At the HSE06 level, a complex of magnesium replacing indium and tin replacing indium in c-In2O3 (charge +1, spin 1/2, on the In site with 6 O at a mean 2.18 Å and the In site with 6 O at a mean 2.19 Å, about C1 symmetry, nucleus: In with 5 O at 2.09 to 2.19 Å, 2.6 Å from the atom with the most spin) (remark: the isotropic part lacks core polarization) shows a ¹¹⁵In hyperfine A-tensor eigenvalue with the smallest absolute value of -183 MHz, a principal ¹¹⁵In hyperfine coupling constant of intermediate magnitude of -185 MHz and a largest-magnitude principal component of the indium-115 hyperfine interaction of -187 MHz.